α-quartz SiO2(0001) with 9.7 geminal silanols per nm², after adding 2.8 HCl per nm², one impact of a neutral 25 eV Ar atom, incident along the normal, aimed at a point 0.1 Å from the highest Si atom, on a line that passes 1.83 Å from H 1.2 Å above the top and 1.46 Å from H 0.7 Å above the top, slab at 0 K, depths below the host's highest atom, negative above it by r2SCAN molecular dynamics (remark: one trajectory, not a mean) => projectile d_NN (t = 1.2 fs) 3.69 angstrom, projectile d_NN (t = 7.1 fs) 3.25 angstrom, projectile d_NN (t = 13 fs) 2.88 angstrom, projectile d_NN (t = 19 fs) 2.60 angstrom, projectile d_NN (t = 25 fs) 2.24 angstrom, projectile d_NN (t = 31.1 fs) 1.94 angstrom
silicon (100) (clean p(2×2) buckled-dimer starting surface, added fluorine coverage 13.5 nm⁻²), one impact of a neutral 5 eV H atom, incident along the normal, aimed at a point 0.1 Å from the highest Si atom, on a line that passes 1.30 Å from F 0.8 Å above the top and 1.50 Å from F 0.6 Å above the top, slab at 0 K, depths below the host's highest atom, negative above it by r2SCAN molecular dynamics (remark: one trajectory, not a mean) => projectile d_NN (t = 0.3 fs) 2.86 angstrom, projectile d_NN (t = 2.3 fs) 2.32 angstrom, projectile d_NN (t = 4.4 fs) 1.84 angstrom, projectile d_NN (t = 6.8 fs) 1.40 angstrom, projectile d_NN (t = 8.9 fs) 1.11 angstrom, projectile d_NN (t = 10.5 fs) 1.37 angstrom